Within r2SCAN+rVV10 and r2SCAN, Cd3HgTe4 in P-43m is found to have a centre of the most intense infrared absorption band of 135 cm⁻¹, an intensity of the strongest infrared line of 605 km/mol, a sum of infrared (IR) band intensities of 1032 km/mol and a highest LO frequency of the IR-active modes of 161 cm⁻¹.
Within r2SCAN, La3Mo4O16F in P-1 is found to have a centre of the most intense infrared absorption band of 867 cm⁻¹, an intensity of the strongest infrared line of 2677 km/mol, a sum of infrared (IR) band intensities of 19554 km/mol and a highest LO frequency of the IR-active modes of 991 cm⁻¹.
Within r2SCAN+rVV10 and r2SCAN, CaGa2Te4 in I422 is found to have a centre of the most intense infrared absorption band of 122 cm⁻¹, an intensity of the strongest infrared line of 576 km/mol, a sum of infrared (IR) band intensities of 1739 km/mol and a highest LO frequency of the IR-active modes of 224 cm⁻¹.
Within r2SCAN+rVV10 and r2SCAN, BiTeCl (bismuth telluride chloride) in P6_3mc is found to have a centre of the most intense infrared absorption band of 91 cm⁻¹, an intensity of the strongest infrared line of 721 km/mol, a sum of infrared (IR) band intensities of 861 km/mol and a highest LO frequency of the IR-active modes of 191 cm⁻¹.
AgBr2Cs in Cmcm was studied in r2SCAN+rVV10 and r2SCAN, where its centre of the most intense infrared absorption band equals 65 cm⁻¹, its intensity of the strongest infrared line equals 70.5 km/mol, its sum of infrared (IR) band intensities equals 206 km/mol and its highest LO frequency of the IR-active modes equals 159 cm⁻¹.
ZnNiPtO4 in Imma was studied in r2SCAN+U and HSE06, where its centre of the most intense infrared absorption band equals 546 cm⁻¹, its intensity of the strongest infrared line equals 1080 km/mol, its sum of infrared (IR) band intensities equals 3164 km/mol and its highest LO frequency of the IR-active modes equals 675 cm⁻¹.
Within r2SCAN+U+rVV10 and HSE06, C3H3LiMnO6 in P2_13 is found to have a centre of the most intense infrared absorption band of 1607 cm⁻¹, an intensity of the strongest infrared line of 2399 km/mol, a sum of infrared (IR) band intensities of 7026 km/mol and a highest LO frequency of the IR-active modes of 2920 cm⁻¹.
Within r2SCAN and HSE06, NaSr3RuO6 in R-3c is found to have a centre of the most intense infrared absorption band of 469 cm⁻¹, an intensity of the strongest infrared line of 1567 km/mol, a sum of infrared (IR) band intensities of 8957 km/mol and a highest LO frequency of the IR-active modes of 655 cm⁻¹.
Within r2SCAN+U and HSE06, FePdPt2O6 in Cmmm is found to have a centre of the most intense infrared absorption band of 616 cm⁻¹, an intensity of the strongest infrared line of 1442 km/mol, a sum of infrared (IR) band intensities of 3864 km/mol and a highest LO frequency of the IR-active modes of 728 cm⁻¹.
Within r2SCAN, Co2S4Zn in Fd-3m is found to have a centre of the most intense infrared absorption band of 391 cm⁻¹, an intensity of the strongest infrared line of 123 km/mol, a sum of infrared (IR) band intensities of 302 km/mol and a highest LO frequency of the IR-active modes of 393 cm⁻¹.
LiSbO3 in Pnna was studied in r2SCAN, where its centre of the most intense infrared absorption band equals 588 cm⁻¹, its intensity of the strongest infrared line equals 501 km/mol, its sum of infrared (IR) band intensities equals 3328 km/mol and its highest LO frequency of the IR-active modes equals 792 cm⁻¹.
O2RbYb in R-3m was studied in r2SCAN and HSE06, where its centre of the most intense infrared absorption band equals 254 cm⁻¹, its intensity of the strongest infrared line equals 1761 km/mol, its sum of infrared (IR) band intensities equals 2307 km/mol and its highest LO frequency of the IR-active modes equals 509 cm⁻¹.
Within r2SCAN+rVV10 and r2SCAN, N2Sr6Te3 in I4/mmm is found to have a centre of the most intense infrared absorption band of 269 cm⁻¹, an intensity of the strongest infrared line of 4786 km/mol, a sum of infrared (IR) band intensities of 7138 km/mol and a highest LO frequency of the IR-active modes of 473 cm⁻¹.
La5AgS8 in I-4 was studied in r2SCAN, where its centre of the most intense infrared absorption band equals 191 cm⁻¹, its intensity of the strongest infrared line equals 2180 km/mol, its sum of infrared (IR) band intensities equals 7763 km/mol and its highest LO frequency of the IR-active modes equals 300 cm⁻¹.
Within r2SCAN, Nb2FeNiSn2 in I-42d is found to have a centre of the most intense infrared absorption band of 257 cm⁻¹, an intensity of the strongest infrared line of 1522 km/mol, a sum of infrared (IR) band intensities of 5283 km/mol and a highest LO frequency of the IR-active modes of 323 cm⁻¹.
Within r2SCAN, monoclinic yttrium(III) oxide in C2/m is found to have a centre of the most intense infrared absorption band of 264 cm⁻¹, an intensity of the strongest infrared line of 831 km/mol, a sum of infrared (IR) band intensities of 4322 km/mol and a highest LO frequency of the IR-active modes of 644 cm⁻¹.